At the LAK level, Zr₂Al₄C₅ (R3̄m) (cell and coordinates from the r²SCAN meta-GGA) shows a ρ₀λ product along a (constant mean free path approximation) of 33.4 ×10⁻¹⁶ Ω m², a product of bulk resistivity and electron mean free path for current along c, with constant mean free path of 112 ×10⁻¹⁶ Ω m² and a ρλ (constant λ, from direction-averaged σ) of 43.6 ×10⁻¹⁶ Ω m².
According to transition-state theory on r2SCAN+rVV10, the reaction MoCl5 → MoCl4* + Cl* on TiN(100) (clean surface) (cell footprint 1.16 nm², gas pressure set to 10 Pa) (remark: this method missed its lab check on sticking probabilities; the product can fall back, so it assumes a further step that takes 1 s) has a log10 of the site-normalised net rate (s⁻¹) at 150 °C, parallel reactions not considered of 1.5, a log10 of the site-normalised net rate (s⁻¹) at 250 °C, parallel reactions not considered of 2.2, a log10 of the site-normalised net rate (s⁻¹) at 350 °C, parallel reactions not considered of 1.9 and a log10 of the site-normalised net rate (s⁻¹) at 450 °C, parallel reactions not considered of 1.6.
At the r2SCAN+rVV10 level, Cr(CO)₆ adsorbate on a hydroxylated monoclinic ZrO₂(1̄11) surface with a bridging OH coverage of 4.5 per nm² (adsorbed without dissociation, 0.75/nm²) (remark: not checked against measurements) shows an electronic adsorption energy ΔE_ads, exothermic negative of -0.72 eV.
According to HSE06 ΔSCF on r2SCAN geometries, the metal atom (of those within 4 Å) whose 1s level changes most at interstitial H (charge +1) in low-density non-crystalline InGaZnO₄ (mass density 4.75 g/cm³) (remark: not checked against measurements; a learned potential made the glass; some sites aren't minima in HSE06; some sites include a lasting rearrangement of the glass) has a 1σ width of the Zn 2p core-level shift (CLS) distribution for the 11 sites where that species is Zn of 0.34 eV.
According to r²SCAN, an O atom (bonded to 3 Ga and 1 Zn; to 2 Ga and 1 Zn without the defect; 2.32 Å from the defect) at interstitial H (charge +1; as a hydroxyl; nearest metals Ga at 2.3 Å, Ga at 2.4 Å, Ga at 2.5 Å, Ga at 2.5 Å and Ga at 3.1 Å) in amorphous Ga-Zn oxide (Ga:Zn = 5:1) (remark: not checked against measurements; a learned potential made the glass; without the cell's charged background, about 0.2 eV higher per unit of positive charge; with the core hole its sign may differ) has an initial-state O 1s binding energy relative to the average for oxygen in the defect-free film of -0.24 eV and an initial-state ΔBE(O 1s) vs. the same atom without the defect of -0.04 eV.
At the PBEsol + non-self-consistent spin-orbit coupling on rescaled r2SCAN geometries level, a free-standing [101̄0] nanowire (d = 0.65 nm) of WC (P6̄m2) (16 atoms per unit cell, composition W₈C₈, T = 300 K, transport along the wire axis) (remark: not checked against measurements; functionals differ widely on its moments; gapped, so only thermal carriers conduct and the value is very unsure) shows a ballistic conductance of 0.0293 G₀, a conductance per unit cross-section in the ballistic limit of 0.0069 ×10¹⁵ S/m², a ballistic conductance per unit area relative to bulk of 0.0232 and an electrical conductivity normalized to the bulk value for the same constant relaxation time of 0.0062.
At the PBEsol level, a 5-atom Pt cluster on bare GaN(10-10) (unreacted with the surface) (remark: the same calculation in r2SCAN+rVV10 missed its lab check; a larger cell may hold a lower, longer shape) shows an energy of the heaped or upright form less the flat-lying form of 0.07 eV.
At the r²SCAN level, C at an interstitial site (Cᵢ) in Ti₂N (P4₂/mnm) (additional low-lying site, C in 6-fold Ti coordination, offset by 1.78 Å from the nearest unrelaxed Ti position) (remark: not checked against measurements; the lowest interstitial has a host atom off its site, which may take a high barrier to reach) shows a relative energy (above r2SCAN's most stable site, which has C next to 6 Ti, host N displaced off the lattice sites; without zero-point energy) of 0.09 eV.
According to rev-vdW-DF2, Me-amd loss from adsorbed Al(Me-amd)(CH₃), giving Al(CH₃)* + Me-amd*, on Al/Ni-terminated NiAl(110) (Me-amd: N,N'-dimethylacetamidinate) (remark: DFT didn't follow the whole path) has an Al–N distance in the transition state, breaking bond of 3.64 Å, a modulus of the imaginary harmonic frequency of the transition structure on a rigid slab of 15 cm⁻¹, a net Bader charge of the adsorbate at the transition state of 0.00 e and a ΔE_ZPE‡ for the forward reaction of 0.00 eV.
At the transition-state theory on r2SCAN-D4//ωB97M-V level, the gas-phase reaction Zr(NMe2)3(StBu) → Zr(NMe2)3(SH) + Me2C=CH2 (remark: not checked against measurements) shows a log10(k∞/s⁻¹) at 200 °C of -8.1, a log10(k∞/s⁻¹) at 300 °C of -4.2 and a log10(k∞/s⁻¹) at 400 °C of -1.4.
At the r2SCAN on HSE06 geometries level, the complex formed by Co at an interstitial site and a substitutional Al dopant (Coᵢ–Al(Si)) in Si (charge 0, spin 1, about C3v symmetry, nucleus: Co with 1 Al at 2.42 Å and 9 Si at 2.47 to 2.77 Å, part of the defect and with the most spin) (remark: not checked against measurements) shows a ⁵⁹Co nuclear quadrupole coupling constant of 7.21 MHz.
According to r2SCAN+rVV10//rev-vdW-DF2, atomic N adsorbed on Ir(211) (remark: the same calculation in rev-vdW-DF2 missed its lab check) has an energy of formation from NH₃(g) and H₂(g) of 0.23 eV.